Computed values

When Fm-3m Cs2ZrCl6(100) on Pbcn BiVO4(010) is calculated with r2SCAN+rVV10 with HSE06 band edges, the Ev(Cs2ZrCl6) - Ev(BiVO4) is 0.839 eV and the Ec(Cs2ZrCl6) - Ec(BiVO4) is 2.21 eV. When CdS(10-10) [P6_3mc] on MgF2(110) [P4_2/mnm] is calculated with r2SCAN+rVV10 with HSE06 band edges, the Ev(CdS) - Ev(MgF2) is 4.24 eV and the Ec(CdS) - Ec(MgF2) is -3.20 eV. When Si3Ge(210) [P-4m2] [diamond structure (310)] on ThSiO4(110) [I4_1/amd] is calculated with r2SCAN+rVV10 with HSE06 band edges, the Ev(Si3Ge) - Ev(ThSiO4) is 3.94 eV and the Ec(Si3Ge) - Ec(ThSiO4) is -2.04 eV. We ran r2SCAN+rVV10 with HSE06 band edges on CaSe(100) [Fm-3m] on CuInSe2(110) [I-42d] and found that its Ev(CaSe) - Ev(CuInSe2) is -0.382 eV and its Ec(CaSe) - Ec(CuInSe2) is 1.72 eV. When RbLuO2(0001) [R-3m] on WSe2(0001) [P6_3/mmc] is calculated with r2SCAN+rVV10 with HSE06 band edges, the Ev(RbLuO2) - Ev(WSe2) is 0.457 eV and the Ec(RbLuO2) - Ec(WSe2) is 4.21 eV. We ran r2SCAN+rVV10 with HSE06 band edges on LiZnN(110) [F-43m] on KMgF3(110) [Pm-3m] and found that its Ev(LiZnN) - Ev(KMgF3) is 6.96 eV and its Ec(LiZnN) - Ec(KMgF3) is -0.935 eV. We ran r2SCAN+rVV10 with HSE06 band edges on FeAs2(010) [Pnnm] on ZnPdF6(01-12) [R-3] and found that its Ev(FeAs2) - Ev(ZnPdF6) is 2.51 eV and its Ec(FeAs2) - Ec(ZnPdF6) is -0.0663 eV. We ran r2SCAN+rVV10 with HSE06 band edges on SrGeTeO6(0001) [P312] on Si(111) [Fd-3m] and found that its Ev(SrGeTeO6) - Ev(Si) is -0.565 eV and its Ec(SrGeTeO6) - Ec(Si) is 3.57 eV. We ran r2SCAN+rVV10 with HSE06 band edges on Pn-3m Cu2O(110) on Fm-3m MgO(100) and found that its Ev(Cu2O) - Ev(MgO) is 1.78 eV and its Ec(Cu2O) - Ec(MgO) is -2.96 eV. When B4C(010) [Cm] on CeO2(111) [Fm-3m] is calculated with r2SCAN+rVV10 with HSE06 band edges, the Ev(B4C) - Ev(CeO2) is 1.58 eV and the Ec(B4C) - Ec(CeO2) is 1.89 eV. When Ca4P2O(110) [I4/mmm] on YCuS2(100) [Pnma] is calculated with r2SCAN+rVV10 with HSE06 band edges, the Ev(Ca4P2O) - Ev(YCuS2) is 1.63 eV and the Ec(Ca4P2O) - Ec(YCuS2) is 1.02 eV. When Sr2TiO4(001) [I4/mmm] on Si(100) [Fd-3m] is calculated with r2SCAN+rVV10 with HSE06 band edges, the Ev(Sr2TiO4) - Ev(Si) is -3.29 eV and the Ec(Sr2TiO4) - Ec(Si) is -0.867 eV.